crystal, system, functional, remark, co-adsorption energy of both molecules before reaction (negative if bound) [eV]
α-cristobalite SiO2(101) with 4.9 single silanols per nm², "etch step (*O)SiF(CH3)2 + HF(g) + NH3(g) → *OH + NH3(g) + SiF2(CH3)2(g) (HF breaking the last Si-O back bond, with NH3 as the proton's relay), 1.63 nm² cell", HSE06-D3(BJ)//r²SCAN+rVV10 with a CCSD(T) cluster correction, not checked against measurements; a proton is already shared or passed in the adsorbed state, -1.61
β-Si₃N₄(0001) with NH₂ and NH coverages of 6.0 and 6.0 nm⁻², "etch step (*N)2(*NH)ZrF + HF(g) + H2O(g) → (*N)2ZrF2···*NH2 + H2O(g) (HF adding across the Zr-N back bond (to *NH), with H2O as the proton's relay; Zr in place of the reacting Si atom; the site also has a dative bond to *NH), simulation box with 1.50 nm² in-plane area", r²SCAN+rVV10, not checked against measurements; a proton is already shared or passed in the adsorbed state, -1.50